At the PBE+D3(BJ) level, Lu₂PCl₂Br in P2/m shows an average distance from the Lu site to its first coordination shell of 2.621 Å.
According to DFT-PBE, GaLu₃O₆ in Cm has an average distance from the Lu site to its first coordination shell of 2.202 Å.